First-principles data

Within linear response in r2SCAN, ZrZn3 (Pm-3m) (spin-orbit: if heavy) is found to have an electron-phonon coupling strength from r²SCAN with any correction for spin-orbit interaction of 0.61. MgZr2N3 (P-3m1) was studied in phonons alone in r2SCAN, at 300 K, where its electronic mean free path ℓ at T = 300 K calculated with r²SCAN equals 2.9 nm. Measurements on NiS2 (vaesite, Pa-3) find a density of 4.45 g/cm³ (calculated from X-ray cell). Within r2SCAN+rVV10, NiS2 (Fd-3m) is found to have a density of 4.01 g/cm^3, an energy relative to the most stable decomposition products of 122 meV/atom, an atomization energy per atom of 4.02 eV per atom and a density of states at the Fermi level of 0.18 per eV per atom. Within r2SCAN meta-GGA, TlGeTe2 (P21/c) is found to have a density of 5.96 g/cm^3, an energy relative to the most stable decomposition products of 8 meV/atom and an atomization energy per atom of 2.83 eV per atom. Cd3Se4 (C222) was studied in r2SCAN+rVV10, where its formation energy equals -0.48 eV per atom. Sr2Al2TiGeO6(BO3)2 (R-3) was studied in r2SCAN meta-GGA, where its formation energy equals -2.97 eV per atom. Within DD-r2SCANH with spin-orbit coupling, Zn3In2As2Se2S (Imm2) is found to have a theoretical bandgap energy of 1.24 eV. Within r2SCAN+rVV10, La2BiTe3 (Pccm) is found to have a density of 7.46 g/cm^3, an energy relative to the most stable decomposition products of 21 meV/atom, an atomization energy per atom of 4.61 eV per atom and a density of states at the Fermi level of 0.14 per eV per atom.